Calculated properties

* AlTaO4 (P2/c): SevenNet-0 (machine-learned potential) energy relative to the P-4m2 structure -234.3 meV/atom
* HfSnO$_{4}$ (I4$_{1}$/a): SevenNet-0 (machine-learned potential) energy relative to the P-4m2 structure -26.94 meV/atom
* ScTaO4 (C2/c): RPBE (remark: doubtful: it includes the strain energy of another functional's geometry) energy relative to the P-4m2 structure -102.4 meV/atom
* HfZrS4 (Cmmm): DFT-LDA (remark: doubtful: it includes the strain energy of another functional's geometry) energy relative to the P-4m2 structure -81.86 meV/atom